Calculated properties

Calculations on KMg6(P3O10)(P2O7)2 (space group P21/m) with DFT-r2SCAN yield a field gradient Vzz (K) of -1.62 ×10²¹ V/m², a field gradient's asymmetry (K) of 0.20, a quadrupole coupling size (K) of 2.35 MHz and a highest NQR line (K) of 1.19 MHz.
With DFT-r2SCAN, we obtain for Ba$_2$Cu$_3$AgAs$_4$ (space group P-4m2, tetragonal) a field gradient Vzz (Ba) of 1.84 ×10²¹ V/m², a field gradient's asymmetry (Ba) of 0.10, a quadrupole coupling size (Ba) of 10.5 MHz, a highest NQR line (Ba) of 5.25 MHz, a field gradient Vzz (Ag) of 1.52 ×10²¹ V/m² and a field gradient's asymmetry (Ag) of 0.00.
With DFT-r2SCAN, we obtain for SrTaF$_6$ (space group R-3m, rhombohedral) a field gradient Vzz (Sr) of 1.07 ×10²¹ V/m², a field gradient's asymmetry (Sr) of 0.00, a quadrupole coupling size (Sr) of 7.85 MHz, a highest NQR line (Sr) of 1.31 MHz, a field gradient Vzz (Ta) of -13.3 ×10²¹ V/m² and a field gradient's asymmetry (Ta) of 0.00.
With r2SCAN+U, we obtain for CsPbNpCl$_6$ (space group Imma, orthorhombic) a field gradient Vzz (Cs) of -3.90 ×10²¹ V/m², a field gradient's asymmetry (Cs) of 0.22, a quadrupole coupling size (Cs) of 0.324 MHz, a highest NQR line (Cs) of 0.069 MHz, a field gradient Vzz (Pb) of -13.7 ×10²¹ V/m² and a field gradient's asymmetry (Pb) of 0.59.